crystal; symmetry; system; theory; result
Al6As5P; P31m; (10-10) surface, 6.0 Å film; r2SCAN+D3(BJ)-ATM; surface formation energy 0.96 J/m^2
scandium tantalate; Pc; -; DFT-LDA; B_0 195 GPa